[HSE] O6 Pb2 Ti1 Zr1 [P4mm, #99], -2% biaxial strain in the (001) plane (remark: doubtful: it includes the strain energy of another functional's geometry): strain energy = 3.033 meV atom⁻¹
[rev-vdW-DF2] NbSbBr [P-6m2], +0.5% biaxial strain in the (0001) plane: strain along the (0001) plane normal = -0.367 %
[GGA-PBE] rhombohedral GaF3, on the lattice of AlF3: mean distance to the closest neighbouring atom = 1.906 Å, average nearest-neighbor distance at the 6-coordinate Ga site = 1.906 Å
[r2SCAN+rVV10] C3 Ge1 Sn4 [P3m1, #156] (remark: doubtful: it includes the strain energy of another functional's geometry): E_f = 0.7 eV per atom
[HSE06@PBE] Ge1 O4 Sn1 [Cmmm, #65], -1.2% uniaxial strain along [010]: theoretical minimum direct band gap = 2.868 eV
[MS2] cubic Na3SbSe4 [I-43m], +1.2% biaxial strain in the (001) plane: theoretical minimum direct band gap = 1.427 eV
[B3LYP] Pb2TiSnO6 [Pmm2], -1% biaxial strain in the (001) plane: theoretical minimum direct band gap = 3.407 eV
[MS2] Al3 As1 P2 [I-4m2, #119]: harmonic average of the effective mass of holes over crystal directions = 0.354 m0
[PET-MAD-S 1.6 (machine-learned potential)] Ba1 C1 Pd2 S1 [P4mm, #99]: elastic stiffness coefficient c11 = 48.22 GPa, elastic stiffness coefficient c12 = 100.8 GPa, elastic stiffness coefficient c13 = 37.40 GPa, elastic stiffness coefficient c33 = 74.77 GPa, elastic stiffness coefficient c44 = 14.12 GPa
[PBE+D3(BJ)] S1 Se2 Te1 Zr2 [P3m1, #156], -1% uniaxial strain along [1-100]: length of lattice vector a = 3.657 Å, c = 25.34 Å, density ρ = 5.619 g/cc, mean distance to the closest neighbouring atom = 2.684 Å, shortest Te–neighbor distance in the first coordination shell = 2.909 Å, maximum distance from Te to its first-shell neighbors = 2.931 Å
[WC] Nb5 S8, 2D sheet (remark: doubtful): density of states within about 0.2 eV of the Fermi energy = 0.359 states/eV per atom
[r²SCAN] Ga1 In1 Nb2 S4 Se4, 2D sheet (remark: doubtful): ionisation energy = 5.8 eV